DFT results

Calculations on the reaction Co(acac)2(g) + 2 SiH4(g) → CoSi2(s) + 2 CH2CCHCCH(g) + 3 H2(g) + 4 H2O(g) (acac: acetylacetonate) with r²SCAN+rVV10//rev-vdW-DF2 (remark: this method missed its lab check, putting depositions too far uphill) yield a reaction energy from total electronic energies of 6.67 eV, a reaction free energy ΔG(T = 200 °C, pi = 1 bar for each gas) of 1.89 eV, a reaction free energy ΔG(T = 300 °C, pi = 1 bar for each gas) of 0.97 eV and a reaction free energy ΔG(T = 400 °C, pi = 1 bar for each gas) of 0.04 eV.

With r²SCAN ΔSCF, we obtain for an In atom (neighbours O at 2.05, 2.13, 2.17 and 2.20 Å; H at 1.82 Å; nearest metal In at 3.24 Å; 1.82 Å from the defect) at interstitial H (charge -1; as H on metal; nearest metals In at 1.8 Å, In at 2.0 Å, In at 2.5 Å, In at 3.3 Å and In at 3.7 Å) in amorphous In2O3 (remark: not checked against measurements; a learned potential made the glass; usually not the lowest form at this charge; without the cell's charged background, about 0.2 eV higher per unit of positive charge) a ΔBE(In 3d) relative to the In mean in the defect-free film of -0.07 eV.

With ωB97X-D3(BJ), we obtain for gaseous SnH3(NH2)⁺ (doublet, cation of: amidotrihydridotin) a ZPE of 1.208 eV, a harmonic frequency of the softest vibrational mode of 50 cm^-1 and a largest harmonic wavenumber of 3549 cm^-1.

With ωB97M-V//ωB97X-D3(BJ), we obtain for gaseous SnF4(OH2) (name: aquatetrafluorotin) (remark: not checked against measurements; probably too low, as the hole spreads too widely) a vertical ionization energy of 14.07 eV.

Calculations on the elementary step acac* → CH₃C(O)CHC(CH₂)O* + H* on the (111) surface of copper (acac: acetylacetonate) with harmonic transition-state theory on r²SCAN+rVV10//rev-vdW-DF2 (remark: the same calculation in rev-vdW-DF2 missed its lab check on barriers) yield a log10 of the rate constant of the forward reaction in s⁻¹ at 200 °C of 2.4, a log10 of the rate constant of the forward reaction in s⁻¹ at 300 °C of 4.0, a log10 of the rate constant of the forward reaction in s⁻¹ at 400 °C of 5.2 and a log10 of the reverse reaction rate per site in s⁻¹ at unit coverages and 300 °C of 6.0.

With GGA-PBEsol, we obtain for interstitial As in α-Al2O3 [R-3c] (charge +3) an on-site force constant of As along the softest direction of 33.8 eV/Å², an on-site force constant of As along the intermediate principal axis of 35.4 eV/Å² and an on-site spring constant k_max of arsenic in the direction of greatest stiffness of 35.4 eV/Å².

Calculations on the gas-phase dissociative ionization e⁻ + Mo(O)MeCl → Mo(O)Me⁺ + Cl + 2 e⁻ with r²SCAN-D4//ωB97X-D3(BJ) (remark: not checked against measurements) yield a 0 K thermochemical threshold energy of 12.28 eV.

With TASK, we obtain for a threefold-coordinated N with a dangling bond (bonded to three Ga) near Si₃N₄/GaN interfaces on polar GaN faces (1.0 Å deep in GaN, interface 2, N-face (0001̄) GaN/Si₃N₄) (remark: one site in one model; shallow levels aren't counted) a stable charge state at the VBM of GaN of 0.00 e and a favored charge state under n-type-limit conditions, EF = EC of GaN of -1 e.